Formula  Space group  Functional  Result
C16H16BrNO5  P21  r²SCAN+rVV10  theoretical minimum vertical gap between the valence and conduction bands 3.35 eV
orthorhombic Nb6Mo5Ge  Immm  r²SCAN  product of resistivity and electron mean free path along the least favourable axis 16.4 ×10⁻¹⁶ Ω m²
BaPtGe3  I4mm  r²SCAN  elastic modulus c11 142 GPa; elastic modulus c12 54.2 GPa; elastic modulus c13 55.8 GPa; elastic modulus c33 140 GPa; elastic modulus c44 48.7 GPa; elastic modulus c66 44.5 GPa
monoclinic Zr4N3  C2/m  r²SCAN  Im ε_inter at ħω = 3 eV 8.3; Im ε_inter at ħω = 5 eV 8.0
monoclinic C2H8CaO6P2  C2/c  r²SCAN+rVV10  E_hull 22 meV/atom; atomization energy per atom 4.61 eV/atom; volumetric mass density 2.01 g cm⁻³
cubic MgPdPtGa  F-43m  r²SCAN  elastic modulus c11 151 GPa; elastic modulus c12 150 GPa; elastic modulus c44 72.1 GPa
tetragonal Li10Mg4O9  P42/nmc  r²SCAN  hole effective mass in the ab plane 7.6 m0; mh* along c 6.0 m0
rhombohedral Cs2BaP2O6  R-3m  r²SCAN + SOC  magnitude of the valence-band spin splitting 0.00 meV; valence-band linear Rashba/Dresselhaus spin-splitting coefficient 0.00 eV Å; spin splitting ΔCB 0.00 meV; conduction band spin splitting parameter αc 0.00 eV Å